Simulation summary

α-Al<sub>2</sub>O<sub>3</sub> (space group No. 167), hydrogen in an interstitial position neighboring the oxygen self-interstitial (H<sub>i</sub>–O<sub>i</sub>), in the q = -1 charge state by r²SCAN -> Bader charge of O (one atom 2.5 Å from the defect's centre) -1.61 e, Bader charge of Al (one atom 2.6 Å from the defect's centre) 2.50 e, Bader charge of O (one atom 2.9 Å from the defect's centre) -1.66 e, Bader charge of Al (one atom 2.9 Å from the defect's centre) 2.51 e, Bader charge of O (one atom 3.0 Å from the defect's centre) -1.67 e, Bader charge of O (one atom 3.1 Å from the defect's centre) -1.66 e